Simulation summary

1. intermetallic FeCo2Ni2 [P4/n], 2/2 superlattice: PBEsol+DMFT calculated bandgap energy 0.00 eV
2. ordered Mo0.5W0.5Pt2Pd2 [P2/m], 1/1 superlattice: MACE-MPA-0 (machine-learned potential) K_0 252 GPa
3. Ca2Cu2LaScSe6 [Pm], 1/1 superlattice: GGA-PBEsol (remark: doubtful) electron effective mass m* 0.49 m_0
4. cubic Laves phase Cr2Ti: r²SCAN formation enthalpy 0.08 eV/atom